Computed values

[PBEsol] Ti6RuCu5 (space group P4mm), neutral v_Ti defect (site 6 of 6), 48-atom supercell: density of states within about 0.4 eV of the Fermi energy = 0.724 states/eV per atom
[OFR2] Ta2Pd9Au (space group P4/mmm), neutral v_Pd defect (site 4 of 4), 24-atom supercell: density of states within about 0.4 eV of the Fermi energy = 0.365 states/eV per atom
[r2SCAN+SOC] (311)-oriented Pd2Si surface (space group Fm-3m), film thickness 11.9 Å: density of states within about 0.2 eV of the Fermi energy = 0.387 states/eV per atom
[r2SCAN+D3(BJ)] AgS2 (space group Fmmm), Hg_Ag defect, 1 in every 10 substituted: density of states within about 0.4 eV of the Fermi energy = 0.179 states/eV per atom
[HSE06+D3] Hf2S3Se (space group Pm), sheet, 2 layers thick (remark: doubtful): conduction band minimum below the vacuum level = 5.0 eV
[PBEsol] VNi2Al (space group Fm-3m), Zn substituting for Al, 1 in 8: density of states within about 0.4 eV of the Fermi energy = 1.057 states/eV per atom
[HSE06] BaSr2RhO5 (space group Immm), (100) surface, 5.7 Å film: total magnetic moment per atom = 0.2 μ_B/atom
[PBEsol] MgAuBiTe3 (space group P21/m), Cd_Mg defect, 1 in every 4 substituted: substitution energy E_sub = 0.9 eV
[SevenNet-0 (machine-learned potential)] Sn5SiGe4 (space group Cm): arithmetic mean of the Voigt and Reuss shear moduli = 12.69 GPa, VRH-averaged elastic modulus E = 34.71 GPa, maximum phonon frequency at Γ (simulation cell) = 321.7 cm⁻¹, mixing enthalpy with respect to Cm SnGe and Cm SnSi = 1.323 meV atom⁻¹, Hill-averaged Poisson ratio = 0.367, HV (empirical estimate) = 1.917 GPa
[PET-MAD-S 1.6 (machine-learned potential)] (100)-oriented Ta2WTiC4 surface (space group I-4m2), film thickness 8.8 Å: specific surface energy = 1.3 J m⁻²
[HSE06] (010)-oriented CaBi2O4 surface (space group Fdd2), film thickness 6.0 Å: ionisation energy = 6.0 eV
[PET-OMAD-S (machine-learned potential)] LuAuSi (space group P-6m2), Ga_Si defect, 1 in every 8 substituted: substitution energy E_sub = 0.0 eV
[PET-MAD-S 1.6 (machine-learned potential)] Sn3Si13 (space group Cm), neutral v_Si defect (site 12 of 13), in the silicon-rich limit, using a cell of 48 atoms (remark: doubtful: a label or description may not fit the structure that was computed): defect formation energy = 1.4 eV
[HSE06] MgZn4Te5 (space group I-4m2), Cd_Zn defect (site 1 of 2), 1 in every 12 substituted: calculated widest band gap in the vicinity of the Fermi level = 2.270 eV, calculated energy separation between the highest filled and lowest empty states = 2.270 eV
[WC] Pt9Zn2In (space group P4/mmm): density of states within about 0.4 eV of the Fermi energy = 0.766 states/eV per atom
[DD-r2SCANH] rock-salt PbPo, neutral Po_Pb defect, 32-atom supercell (remark: doubtful): total spin magnetic moment of the cell = 2 μB, maximum spin magnetic moment on a single atom = 0.519 μB